Within r2SCAN, ordered Cd₀.₅Hg₀.₅Se₀.₅Te₀.₅ (Pm) (+1.6% axial strain along [001] at fixed cross-section) (remark: without LO-TO splitting) is found to have a highest optical phonon frequency at Γ of 165 cm⁻¹.